Within PBE, CuGeP<sub>2</sub> [I-42d, No. 122] is found to have a DOS within ~0.2 eV of E<sub>F</sub> of 0.489 states/eV per atom.
Within PBEsol, C<sub>3</sub>Nb<sub>2</sub>Zr [P-3m1, No. 164] is found to have a DOS within ~0.2 eV of E<sub>F</sub> of 0.314 states/eV per atom, a directionally averaged bare plasma frequency of 5.496 eV, a basal-plane Drude plasma energy ħω_p of 5.557 eV, an intraband plasma energy for polarisation parallel to the c axis of 5.371 eV, a directionally averaged resistivity–mean free path product of 11.17 10⁻¹⁶ Ω m² and a ρλ figure of merit for basal-plane transport of 11.02 10⁻¹⁶ Ω m².